Simulation summary

| Crystal | Theory | E_f [eV atom⁻¹] | measured |
|---|---|---|---|
| CaO | r2SCAN+rVV10 | -3.28 | formation enthalpy -635.5 kJ/mol, or -3.293 eV/atom (298.15 K) |